Computed values

crystal  case  functional  remark  result
3-hexyne adsorbed on bare α-MoO3(010)  undissociated, 0.77 molecules/nm²  rev-vdW-DF2//r2SCAN+rVV10  electrons probably enter the slab's conduction band, so it's sensitive to the cell and method; a bond of the surface opens  adsorption energy (negative if bound) -1.24 eV
amorphous HfO₂ surface bearing 6.7 OH groups per nm²  reaction O-[C4H12NSi]* + Hf(NMe2)4 → O-Hf(NMe2)3* + [C4H12NSi]NMe2 (Hf(NMe2)4 = tetrakis(dimethylamido)hafnium) at a full inhibitor layer of bis(dimethylamino)dimethylsilane (bound by SiMe2(NMe2)2 + H* → SiC4H12N* + C2H7N; 1.7 per nm²), less one molecule per cell,, 1.19 nm² supercell, gas pressure 10 Pa  transition-state theory on HSE06-D3(BJ)//r2SCAN+rVV10  not checked against measurements; from a constrained structure, not a true saddle; one patch of a glass that a learned potential made; with estimated vibrations  log10 of the rate constant from the adsorbed state in s⁻¹ at 250 °C -7.2
polar orthorhombic (Pca21) Hf₀.₅Zr₀.₅O₂ with Ga on 12.5% of the cation sites and compensating vacancies on 3.12% of the O sites  (001) film, -2% biaxial strain, Hf₁₄Zr₁₄Ga₄O₆₂ SQS cell, single domain, axis 1 = long axis, axis 3 ∥ P (fluorite reference)  DFT-LDA  not checked against measurements  elastic modulus C11 375 GPa; elastic modulus C22 346 GPa; elastic modulus C33 381 GPa; elastic modulus C23 127 GPa; elastic modulus C13 107 GPa; elastic modulus C12 162 GPa
H-terminated Si(111) with one H per top-layer Si atom  etch step (*Si)SiI3 + I(g) → *Si• + SiI4(g) (I• breaking the last Si-Si back bond), surface unit cell of 1.15 nm²  r2SCAN+rVV10  not checked against measurements; its electronic state is in doubt  desorption energy of the volatile product 0.45 eV
the reaction Pt(CH3)3* → Pt(CH3)2* + CH3* on Pt(111)  -  rev-vdW-DF2  -  Pt-C bond length in the transition state (breaking bond) 2.17 Å; absolute value of the transition-state imaginary frequency, frozen slab 160 cm^-1; total net Bader charge of the adsorbed species in the TS geometry 0.23 e; ZPE correction to Ea,fwd -0.08 eV
gas-phase dissociative ionization e⁻ + MoMeCl2 → MoMeCl + Cl⁺ + 2 e⁻  -  B2GP-PLYP-D3(BJ)//ωB97X-D3(BJ)  not checked against measurements  0 K thermochemical threshold energy 16.99 eV
Ge(100)-2×1:H, with a single H on every dimer atom  reaction PH3 → PH2* + H*, 1.28 nm² supercell, gas pressure 10 Pa  transition-state theory on optB88-vdW//r2SCAN+rVV10  r2SCAN+rVV10 missed its lab check on sticking probabilities  Arrhenius activation energy for reaction from the adsorbed state (250 °C) 1.20 eV; log10 of the rate constant from the adsorbed state in s⁻¹ at 250 °C 0.0; log10 of the back-reaction rate constant in s⁻¹ at 250 °C 2.0; log10 of the site-normalized forward reaction rate in s⁻¹ at 250 °C, treating the reaction as irreversible -8.1
Co at the Σ9 (114)[1-10] symmetric tilt grain boundary in fcc Cu  substituting on the most compressed Cu site, one solute atom per 1.08 nm²  r²SCAN  this method missed its lab check  E_seg relative to a substitutional site in bulk Cu (negative if bound) 0.10 eV
RhCl(PF₃)₂_ads on rhodium (111)  -  rev-vdW-DF2  this method missed its lab check on binding energies  adsorption Gibbs free energy ΔG_ads(T, p) at T = 200 °C and p = 10 Pa, harmonic approximation -1.89 eV; adsorption Gibbs free energy ΔG_ads(T, p) at T = 300 °C and p = 10 Pa, harmonic approximation -1.60 eV; adsorption Gibbs free energy ΔG_ads(T, p) at T = 400 °C and p = 10 Pa, harmonic approximation -1.31 eV
OH-terminated β-Ga₂O₃(010) with 5.8 terminal OH/nm² plus 5.8 bridging OH/nm²  reaction O-H* + GaEt3 → O-GaEt2* + C2H6 (first ligand exchange), surface cell area 1.37 nm²  HSE06-D3(BJ)//r2SCAN+rVV10  not checked against measurements  binding energy before reaction (negative if bound) -1.26 eV; E(separated products) − E(separated reactants) -1.74 eV; reaction energy for the lowest-energy site found, between separated reactants and separated products -2.20 eV; energy change from separated reactants to products still adsorbed on the surface -2.00 eV; desorption energy of the gas-phase product 0.26 eV
decomposition of adsorbed Mo(NH₃)Cl₄ to adsorbed MoCl₄ and NH₃ over the Mo/N-terminated (001) surface of β-Mo₂N  -  harmonic transition-state theory on RPBE//rev-vdW-DF2  the program warned about an electronic state; only an estimate, as no saddle converged  300 °C reverse rate constant per site at unit coverages, log10(k/s⁻¹) 6.8
sliding parallel H-MoTe₂ bilayer (initial stacking AbA BcB, final stacking AbA CaC)  biaxial strain of +4%, stacking sequence read from the bottom up, capital letters denote anions  optB86b-vdW  not checked against measurements; sensitive to the choice of valence shells  interlayer binding energy Eb 24.61 meV Å⁻²; sliding barrier ΔE 27.43 meV per unit cell; activation energy per unit area for layer sliding 2.366 meV Å⁻²; maximum shear stress along the interlayer sliding path 569 MPa